orthorhombic GaSb4P2As3 (Imm2) / r²SCAN / volume 27.9 Å³ per atom
trigonal Cd2Hg2SSe3 (P3m1) / HSE (remark: without LO-TO splitting) / top optical phonon 259 cm⁻¹
InGa4AlNAs5 (Cm) / GGA-PBEsol / volume 21.3 Å³ per atom
rhombohedral ZrSiC2 (R3m) / TM / volume 13.2 Å³ per atom
trigonal Cd3Hg2ZnS6 (P3m1) / r²SCAN / lowest optical phonon at the zone centre (negative if imaginary) 19.31 cm⁻¹
orthorhombic In4AlP4Sb (Imm2), uniaxial strain ε = +1.5% along [010] / r²SCAN / lowest optical phonon at the zone centre (negative if imaginary) 39.79 cm⁻¹
tetragonal ScCoFeGe2 (I-4m2), under biaxial strain of -2.25% in the (001) plane, other dimensions fixed / r²SCAN (remark: without LO-TO splitting) / top optical phonon 368 cm⁻¹
Ca5MgLa4 (P2/m) / r²SCAN / volume 38.6 Å³ per atom
hexagonal RbCdSb (P6_3/mmc) / HSE / volume 38.0 Å³ per atom
rhombohedral CsNa2RhCl6 (R-3) / vdW-DF3-opt2 / volume 30.0 Å³ per atom
rhombohedral Mg2RuIn3 (R-3m) / HISS / elastic Debye temperature 288.6 K
tetragonal Sc2InAlN4 (P4mm) / PET-OMat-S (machine-learned potential) / volume 11.3 Å³ per atom
monoclinic Ba2SrZnS4 (P2/m) / r2SCAN+SOC / energy of formation -1.84 eV per atom
cubic ZrAuCuAl (F-43m), at the lattice parameters of ZrNiCuAl / SOGGA11 / calculated band gap 0.00 eV
orthorhombic La5Ga (Cmmm) / r2SCAN+D3(BJ)-ATM / energy of formation -0.18 eV per atom
trigonal ZrSn3S7Se (P3m1) / rVV10 / volume 23.9 Å³ per atom
tetragonal Pt4Ni6LiAu (I4/mmm) / GGA-PBEsol / volume 12.7 Å³ per atom
InGa3AsSb3 (R3m), -4.5% biaxial strain in the (0001) plane / r²SCAN / lattice constant a 4.138 Å / lattice constant c 43.61 Å / density 5.886 g/cm³ / mean distance to the nearest neighbour 2.562 Å / shortest distance from As to its first shell of neighbours 2.452 Å / longest distance from As to its first shell of neighbours 2.509 Å
tetragonal BeCdSi2As4 (I-4), uniaxial strain ε = -0.75% along [001] / HSE / volume 21.3 Å³ per atom
cubic Co3RhSi8 (Pm-3m) / r2SCAN+rVV10 (remark: doubtful: it includes the strain energy of another functional's geometry) / energy of formation -0.44 eV per atom
Co4Si (I4/m), -1% uniaxial strain along [001] / r²SCAN (remark: without LO-TO splitting) / top optical phonon 326 cm⁻¹
tetragonal LaRuCoAs2 (I-4m2) / r²SCAN / resistivity at 300 K 39.0 μΩ cm
monoclinic Hg2Br3I (Cm) / DD-r2SCANH / calculated smallest direct gap 4.103 eV
monoclinic RbNaMgO2 (C2/c) / HSE / energy of formation -1.79 eV per atom
InTaSe4 (P2/c), -1% uniaxial strain along [100] / mBEEF / density of states within about 0.4 eV of the Fermi level 0.140 states/eV per atom
cubic Ca2AgSi (Fm-3m) / vdW-DF-cx / density of states within about 0.2 eV of the Fermi level 0.428 states/eV per atom / mean Fermi velocity 5.292 10⁵ m/s
rhombohedral BaGeF (R-3m) / vdW-DF2 / volume 26.3 Å³ per atom
BaCaLi2P2 (P-3m1) / DFT-LDA (remark: doubtful: it includes the strain energy of another functional's geometry) / energy of formation -1.04 eV per atom
COS (R3m), at 3 GPa / HSE06+D3 / calculated band gap 5.63 eV
trigonal BaInSnH (P3m1) / r²SCAN / energy of formation -0.59 eV per atom
monoclinic Ag4AuSn (C2) / r²SCAN (remark: without LO-TO splitting) / top optical phonon 152 cm⁻¹
Ti2CuGe (P4/mmm) / PET-OMat-S (machine-learned potential) / volume 14.9 Å³ per atom